Calculated properties

| Compound | Symmetry | Method | Mean distance from the Nb site to its 7 nearest neighbours [Å] |
|---|---|---|---|
| NbHfO4 | No. 7 | PBEsol | 2.096 |
| Nb2CoCu | Pm | PBEsol | 2.647 |
| NbZrSi2 | No. 6 | PBEsol | 2.676 |
| NbZrO4 | No. 4 | PBEsol | 2.101 |
| MoNb3Si4 | No. 6 | PBE | 2.654 |